Computed values

Crystal & Space group & Case & Functional & Result \\
\hline
CaCoIn2 & Cmcm & no spin & r2SCAN & average volume per atom 21.3 Å3/atom \\
tetragonal Ba₂PbTiO₆ & P4mm, no. 99 & - & r2SCANh & calculated bandgap 2.32 eV \\
tetragonal Na₂AgPO₄ & I4̄2m, no. 121 & - & r2SCAN & calculated density 3.80 g/cc; decomposition energy ΔEd (compound minus competing phases) 28 meV atom⁻¹; cohesive energy per atom 4.44 eV atom⁻¹ \\
antifluorite sodium polonide & - & - & DD-r2SCANH with spin-orbit coupling & calculated bandgap 2.04 eV \\
orthorhombic Al₂VO₄(PO₄) & Amm2, no. 38 & - & r2SCAN+U & magnetic moment per atom 0.00 μB/atom \\
tetragonal Ag₂AuIn₆ & I4/mmm, no. 139 & - & PBEsol & magnetic moment per atom 0.00 μB/atom \\
monoclinic Nb₄O₅Cl₈ & C2, no. 5 & - & r2SCAN+rVV10 & average volume per atom 21.0 Å3/atom \\
LiScMgPt & F-43m & - & r2SCAN & calculated density 6.60 g/cc; decomposition energy ΔEd (compound minus competing phases) 0 meV atom⁻¹; cohesive energy per atom 3.97 eV atom⁻¹; DOS at EF 0.95 per eV per atom \\